Simulation summary

[PBE+D3(BJ)] 3C-AlN(110) surface, 13.8 Å thick layer: ionization energy = 5.51 eV; vs experimental value: AlN (P63mc): ionisation energy = 9.5 eV (air-exposed epitaxial film, unchanged after sputter and anneal, synchrotron ARUPS)
[GGA-PBEsol] Nb (space group Im-3m): lattice constant a = 3.275 Å; vs experimental value: a = 3.301 Å (bcc, 298 K)
[GGA-PBEsol] In3PAs2 (space group C2221): lattice constant a = 6.012 Å, lattice constant b = 18.00 Å, lattice constant c = 6.011 Å, density = 5.363 g/cm³, mean distance to the nearest neighbour = 2.577 Å, shortest distance between two atoms = 2.553 Å
[GGA-PBEsol] TaW2MoSe8 (space group P3m1), Bi substituting for W (site 2 of 2), 25% Bi: density of states within about 0.4 eV of the Fermi level = 0.284 states/eV per atom